DFT results

GLLB-SC gives In2PbBr2I2 [C2/m] (+2.4% biaxial strain parallel to (100), zero out-of-plane strain) a theoretical band gap Eg of 2.83 eV.
PBEsol predicts that Zr3NiO [Cmcm] ((001) biaxial strain, ε = +2%) has a lowest zone-center optical phonon frequency (negative if imaginary) of 85.34 cm^-1.
PBEsol gives Ir2CuZn4 [Cmmm] (remark: without LO-TO splitting) a highest-frequency Γ mode without LO–TO splitting of 263 cm^-1.
r²SCAN+SOC gives Ir5Al3 [Cmmm] (remark: doubtful: it includes the strain energy of another functional's geometry) a formation energy per atom of -0.62 eV atom⁻¹.